DFT results

aluminum thiophosphate in I-4 by r2SCAN → ab-plane effective electron mass 1.2 m_e, effective electron mass in the c direction 0.57 m_e
Zr₆CoPd in I4/mmm by r2SCAN → reflectivity (450 nm) 55 %, reflectivity (550 nm) 59 %, reflectivity (633 nm) 64 %, reflectivity (650 nm) 64 %